DFT results

HfCo2ZnGe2 (P-3m1) | DFT-r2SCAN | density: 10.03 g/cm³ | mean distance to the nearest neighbour: 2.455 Å | lattice constant a: 3.972 Å | lattice constant c: 6.142 Å | mean distance from the Hf site to its 14 nearest neighbours: 2.976 Å
Cs<sub>3</sub>K<sub>3</sub>BrCl<sub>2</sub>I<sub>3</sub> (Cm, monoclinic) | DFT-r2SCAN | density: 3.256 g/cm³ | mean distance to the nearest neighbour: 3.404 Å | lattice constant a: 8.617 Å | lattice constant b: 14.92 Å | lattice constant c: 8.793 Å | β of the conventional cell: 109.1 °
Mo<sub>2</sub>TaVC<sub>2</sub> (Cm, monoclinic) | DFT-PBEsol | density: 10.10 g/cm³ | mean distance to the nearest neighbour: 2.070 Å | lattice constant a: 9.707 Å | lattice constant b: 2.991 Å | lattice constant c: 5.160 Å | β of the conventional cell: 100.7 °
WTiS<sub>3</sub>Te (P3m1, trigonal) | r2SCAN+D3(BJ) | density: 6.267 g/cm³ | mean distance to the nearest neighbour: 2.475 Å | lattice constant a: 3.342 Å | lattice constant c: 12.48 Å | mean distance from the Ti site to its 6 nearest neighbours: 2.437 Å
Nb<sub>4</sub>GaSiN<sub>2</sub> (P-6m2, hexagonal) | DFT-r2SCAN | density: 7.403 g/cm³ | mean distance to the nearest neighbour: 2.310 Å | lattice constant a: 3.184 Å | lattice constant c: 12.71 Å | mean distance from the Nb site to its 3 nearest neighbours: 2.175 Å
Sr<sub>4</sub>Au<sub>4</sub>In<sub>3</sub>Ag (P1, triclinic) | DFT-PBEsol | density: 8.636 g/cm³ | mean distance to the nearest neighbour: 2.923 Å | lattice constant a: 5.901 Å | lattice constant b: 6.557 Å | lattice constant c: 8.812 Å | mean distance from Ag to its 10 nearest neighbours: 3.239 Å
Ti<sub>3</sub>HfC<sub>2</sub>N<sub>2</sub> (Cmmm, orthorhombic) | DFT-r2SCAN | density: 7.463 g/cm³ | mean distance to the nearest neighbour: 2.156 Å | lattice constant a: 6.192 Å | lattice constant b: 8.675 Å | lattice constant c: 3.100 Å | mean distance from the Hf site to its 6 nearest neighbours: 2.221 Å
VGe<sub>3</sub>S<sub>8</sub> (Immm, orthorhombic) | DFT-r2SCAN (remark: not the ground state; doubtful) | density: 3.760 g/cm³ | mean distance to the nearest neighbour: 2.315 Å | lattice constant a: 7.017 Å | lattice constant b: 8.122 Å | lattice constant c: 8.142 Å | mean distance from V to its 6 nearest neighbours: 2.344 Å